Computed values

formula  space group  system  method  remark  result
Ag1 Cu1 Ni1 Sn1  Pmm2, #25  -  LDA  -  electronic DOS in a window of about ±0.4 eV centered on the Fermi energy 0.438 states/eV per atom
Cr  Im-3m  Ti substituting for Cr, 3.12% Ti  PBEsol  -  electronic DOS in a window of about ±0.4 eV centered on the Fermi energy 0.683 states/eV per atom
Cd1 Ge1 N2  P3m1, #156  aluminum dopant on a germanium site, +1% biaxial strain in the (0001) plane (indexed on the ordered cell), 25% Al doping  AM05  -  electronic DOS in a window of about ±0.4 eV centered on the Fermi energy 0.229 states/eV per atom
NbB2  Cmmm  -  PBE  -  electronic DOS in a window of about ±0.4 eV centered on the Fermi energy 0.335 states/eV per atom
Au1 Ga1 Li2  F4̄3m, #216  -  PBE  -  electronic DOS in a window of about ±0.4 eV centered on the Fermi energy 0.305 states/eV per atom
Al2 Ge2 Y1  P3̄m1, #164  -  PBE  -  electronic DOS in a window of about ±0.4 eV centered on the Fermi energy 0.312 states/eV per atom
Se5 Ta2 Te3 W2  P3m1, #156  arsenic dopant on a selenium site (site 2 of 5), 1/15 substitution  PBE+D3(BJ)  doubtful  electronic DOS in a window of about ±0.4 eV centered on the Fermi energy 0.470 states/eV per atom
PtFeCo3Ni3  C2/m  -  PBE  -  electronic DOS in a window of about ±0.4 eV centered on the Fermi energy 1.051 states/eV per atom; spin polarisation in the vicinity of the Fermi level -58.85 %; largest on-site spin moment 2.807 μB